First-principles data

When the gas-phase dissociative ionization e⁻ + Rh(C5Me5)(cod) → Rh(cod)⁺ + C5Me5 + 2 e⁻ (cod: 1,5-cyclooctadiene) is calculated with B2GP-PLYP-D3(BJ)//ωB97X-D3(BJ) (remark: not checked against measurements), the 0 K thermochemical threshold energy is 10.40 eV.
When the gas-phase ion-pair formation e⁻ + Ph → C6H4⁺ (SMILES c1ccccc#1) + H⁻ + e⁻ (parent molecule: phenyl radical) is calculated with r²SCAN-D4//ωB97X-D3(BJ) (remark: not checked against measurements), the 0 K thermochemical threshold energy is 12.33 eV.
We ran PBE0-D3(BJ)//ωB97X-D3(BJ) on the gas-phase ion-pair formation e⁻ + AlH2(vinyl) → AlH2⁺ + C2H3⁻ + e⁻ (remark: not checked against measurements) and found that its 0 K thermochemical threshold energy is 10.41 eV.
When the gas-phase dissociative electron attachment e⁻ + IrH3 → IrH2⁻ + H is calculated with r²SCAN-D4//ωB97X-D3(BJ) (remark: not checked against measurements; a ground state's spin is unsure), the 0 K thermochemical threshold energy is 2.29 eV.